DFT results

According to vdW-DF-cx, PtAl3 (space group P-3m1, no. 164) (keeping the CuAl3 lattice) has a DOS within ~0.2 eV of E_F of 0.379 states/eV per atom and an average Fermi velocity of 7.878 10⁵ m/s.